Calculated properties

r2SCAN+rVV10 predicts that K2Sn2S5 [C2/c] has a volume per atom of 26 A^3/atom.
r²SCAN predicts that NaY(PO4)F [C2/m, #12] has a volume per atom of 12 A^3/atom.
r2SCAN+rVV10 predicts that InSbSe [Cm, #8] has a volume per atom of 34 A^3/atom.
r²SCAN predicts that Gd5Y11O24 [P1] has a volume per atom of 15 A^3/atom.
r2SCAN+U predicts that K3U2ZrO9 [P3m1, #156] has a volume per atom of 15 A^3/atom.
r2SCAN+U gives MgVF4 [Cmmm, #65] a volume per atom of 12 A^3/atom.
r2SCAN+rVV10 gives BiSb3S6 [P21/m] a volume per atom of 25 A^3/atom.
r2SCAN+rVV10 gives YSiTe3 [P-31m, #162] a volume per atom of 33 A^3/atom.